Q: What does DFT (PBEsol) give for a neutral tellurium vacancy defect (next to 1 Sn and 3 V) in V₃CrSnTe₈ in R3m (26 atoms per supercell) (remark: doubtful: this method may have relaxed the cell to another structure than the given one)?
A: The density of states within about 0.4 eV of the Fermi energy is 0.498 states/eV per atom, the spin polarization ratio near the Fermi energy is 28.67 % and the M_tot per cell is 10.91 Bohr magnetons.

Q: What does HSE06 hybrid DFT give for a substitutional silver impurity at the copper site in Pt₄Cu₂Al₉ in P1̄ (1/4 substitution)?
A: The density of states within about 0.4 eV of the Fermi energy is 0.182 states/eV per atom.

Q: What does r2SCAN meta-GGA give for a neutral manganese vacancy defect in MnRh₄AuGa₂ in P4/mmm (32 atoms per supercell)?
A: The density of states within about 0.4 eV of the Fermi energy is 0.865 states/eV per atom, the spin polarization ratio near the Fermi energy is 15.00 %, the M_tot per cell is 9.815 Bohr magnetons and the maximum spin magnetic moment on a single atom is 3.410 Bohr magnetons.

Task: estimate the r2SCAN meta-GGA result for Ba₂Sr₆Mg in Immm.
Answer: density of states within about 0.4 eV of the Fermi energy 1.194 states/eV per atom and Ba₈Mg–Sr₈Mg mixing energy (I4/mmm endmembers as reference) 6.566 meV atom⁻¹

Task: estimate the r2SCAN+rVV10 result for CoNiSi in Pnma.
Answer: density of states within about 0.4 eV of the Fermi energy 0.767 states/eV per atom

Task: estimate the DFT-LDA result for neutral calcium on the magnesium site (site 3 of 3) in CaMg₅Sc₄ in P4/mmm (40 atoms per supercell).
Answer: density of states within about 0.4 eV of the Fermi energy 1.128 states/eV per atom

Q: What does DFT (PBEsol) give for neutral iridium on the magnesium site (next to 1 Cu, 2 Ir, 5 La and 4 Mg) in Mg₄La₂IrCu in Amm2 (24 atoms per supercell)?
A: The density of states within about 0.4 eV of the Fermi energy is 0.606 states/eV per atom.

Task: estimate the DFT (PBEsol) result for a substitutional sulfur impurity at the phosphorus site in La₄GePTe₂ in P2/m (1/4 substitution).
Answer: density of states within about 0.4 eV of the Fermi energy 0.370 states/eV per atom

Task: estimate the r2SCAN+SOC result for HfTaVSi₆ in P2.
Answer: density of states within about 0.4 eV of the Fermi energy 0.272 states/eV per atom

Q: What does r2SCAN meta-GGA give for ordered Li₂RhAl₀.₂₅Ga₀.₇₅ in P4̄3m?
A: The density of states within about 0.4 eV of the Fermi energy is 0.302 states/eV per atom.

Q: What does DFT (PBEsol) give for TiAuZn₂ in P4/mmm?
A: The density of states within about 0.4 eV of the Fermi energy is 0.850 states/eV per atom.

Q: What does DFT (PBEsol) give for Pt substituting for Ru (next to 5 Ni, 3 Ru and 6 Si) in RuNiSi in P3m1 (25% Pt)?
A: The density of states within about 0.4 eV of the Fermi energy is 0.561 states/eV per atom.

Q: What does vdW-DF-cx give for neutral palladium on the hafnium site in HfPd₄In₃ in I4/mmm (32 atoms per supercell)?
A: The density of states within about 0.4 eV of the Fermi energy is 0.367 states/eV per atom.

Task: estimate the DFT (PBEsol) result for In substituting for Tl in Li5Tl2 in R-3m (1 in 8).
Answer: density of states within about 0.4 eV of the Fermi energy 0.351 states/eV per atom

Q: What does r2SCAN meta-GGA give for a neutral tungsten vacancy defect in WRuNi₂ in P4/mmm (32 atoms per supercell)?
A: The density of states within about 0.4 eV of the Fermi energy is 0.824 states/eV per atom.

Task: estimate the M06-SX result for a neutral Au vacancy in ScNi2Au in P4/mmm (32-atom cell) (remark: doubtful).
Answer: density of states within about 0.4 eV of the Fermi energy 0.074 states/eV per atom

Task: estimate the HSEsol result for Sn substituting for Sb (6-fold site) in InSb-IV in Cmcm (1 in 12) (remark: doubtful).
Answer: density of states within about 0.4 eV of the Fermi energy 0.288 states/eV per atom

Task: estimate the DFT (PBEsol) result for a neutral Ni interstitial in CaNiCu4 in P-6m2 (36-atom cell).
Answer: density of states within about 0.4 eV of the Fermi energy 0.406 states/eV per atom

Q: What does r2SCAN meta-GGA give for Pd₅InSe in P4/mmm?
A: The density of states within about 0.4 eV of the Fermi energy is 0.413 states/eV per atom.

Task: estimate the HISS result for a substitutional indium impurity at the tin site in Ca₃ZnAl₃Sn₂ in P31m (1/12 substitution).
Answer: density of states within about 0.4 eV of the Fermi energy 0.270 states/eV per atom

Task: estimate the DFT (PBEsol) result for a substitutional nickel impurity at the rhodium site in Rh₃Se₈ in R3̄ (1/9 substitution).
Answer: density of states within about 0.4 eV of the Fermi energy 0.326 states/eV per atom, spin polarization ratio near the Fermi energy -0.47 %, M_tot per cell 0.354 Bohr magnetons and maximum spin magnetic moment on a single atom 0.183 Bohr magnetons

Task: estimate the r2SCAN meta-GGA result for Mn₂IrCo₂AuAl₂ in P4̄m2.
Answer: density of states within about 0.4 eV of the Fermi energy 0.272 states/eV per atom, spin polarization ratio near the Fermi energy 57.63 % and maximum spin magnetic moment on a single atom 3.621 Bohr magnetons

Q: What does r2SCAN meta-GGA give for a neutral La interstitial in La4Pt in I4/m (25-atom cell)?
A: The density of states within about 0.4 eV of the Fermi energy is 1.148 states/eV per atom.

Q: What does r2SCAN+D3(BJ) give for V₂Se in P4/nmm?
A: The density of states within about 0.4 eV of the Fermi energy is 0.746 states/eV per atom.